First-principles data

1. monoclinic HfTiSe3Te (space group P2_1/m, No. 11): vdW-DF-cx (remark: doubtful: the average over energy may be far from the value at the Fermi level itself, and can even change the other way) density of states within about 0.4 eV of the Fermi level 0.389 states/eV per atom
2. trigonal Sr9In3O2 (space group P-3m1, No. 164), Ba_Sr defect (12-fold site), sublattice concentration 1/18: rev-vdW-DF2 density of states within about 0.4 eV of the Fermi level 0.813 states/eV per atom
3. tetragonal SrAuZnGa2 (space group I-4m2, No. 119), H_i[0] defect, supercell of 25 atoms: DFT (PBEsol) density of states within about 0.4 eV of the Fermi level 0.396 states/eV per atom
4. hexagonal Zr3CuAl3Ge2 (space group P-62m, No. 189), Ga_Ge defect, sublattice concentration 1/6: r2SCAN meta-GGA density of states within about 0.4 eV of the Fermi level 0.338 states/eV per atom